First-principles data

At the r2SCAN on HSE06 geometries level, the N-Al pair (N_O–Al_Ge) in quartz-type GeO2 (net charge 0, spin quantum number 1, approx. C1 local symmetry) (remark: such values missed their lab check; not corrected for spin contamination) shows a zero-field splitting D (spin-spin part only) of 51545 MHz and a size of the zero-field splitting E (spin-spin part only) of 152 MHz. At the HSE06 level, Ni on Zr's site in monoclinic ZrO2 (P21/c) (charge +1, spin 1/2, about C1 symmetry, nucleus: Ni with 6 O at 1.84 to 2.05 Å, part of the defect, 1.93 Å from the atom with the most spin) (remark: transition-metal guests' couplings missed their lab check; a lower, rearranged state exists; much of the isotropic part may be the PAW potential's error; the orbital term is left out, and may be large) shows an isotropic ⁶¹Ni hyperfine coupling a of 18.2 MHz.